Calculated properties

Calculations on tetragonal Cu₄NaSe₃ (space group No. 123) with PW91 yield a mean density of states in a window of roughly ±0.2 eV centred on E_F of 0.371 states/eV per atom.
With GGA-PBE, we obtain for orthorhombic NiNbSi₄ (space group No. 22) a mean density of states in a window of roughly ±0.2 eV centred on E_F of 0.704 states/eV per atom.